Computed values

- Mg2HgZnS4 in R3m: HSE06 theoretical electronic band gap 2.10 eV
- Nb2GaC in No. 160: RPA@r²SCAN ΔHf -0.61 eV/atom
- Ba2SrPbS4 in No. 10, in the unit cell of Ba2SrCaS4: PET-MAD-S 1.6+D3(BJ) (machine-learned potential) G_VRH 31.54 GPa, isotropic Young's modulus in the Voigt–Reuss–Hill (VRH) scheme 79.97 GPa, VRH Poisson's ratio 0.268, polycrystalline longitudinal sound velocity 4.437 km/s, aggregate shear-wave velocity VS 2.498 km/s, Debye temperature from elastic wave velocities 270.4 K
- HfNbCoSi2 in No. 12, -3% (010) biaxial strain: HSE06 cell volume per atom 14.1 Å^3/atom